Formula  Case  Method  Remark  Result
Si0.5Ge0.5(100)-(2×1), with one H on each dimer atom  etch step (*Si)2(*SiH)GeF + HF(g) → (*Si)2GeF2 + *SiH2 (HF breaking the Ge-Si dimer bond), at a site where one Ge atom starts bonded to F at 1.76, Si at 2.40, Si at 2.41, Si at 2.45 Å, 1.22 nm² cell  r2SCAN+rVV10  one random arrangement of the alloy  bond distance of the new Ge–F bond in the final state 1.74 angstrom; bond distance of the new Si–H bond in the final state 1.48 angstrom
an O vacancy in amorphous In-Zn oxide (In:Zn = 5:1)  mean over sites, Fermi level at the conduction band minimum, against ½O2  DFT-r2SCAN  a learned potential made the glass; not checked against measurements; some of its traps are shallow in r2SCAN, and may ionise in a larger cell  energy required to form the defect in charge state 0 3.35 eV